Computed values

decomposition of surface-bound AlF$_3$ to surface-bound AlF$_2$ and fluorine adatom on Mo(321) by optB88-vdW//rev-vdW-DF2 (remark: this method puts whole depositions too far uphill) → reaction energy with each species adsorbed separately -0.12 eV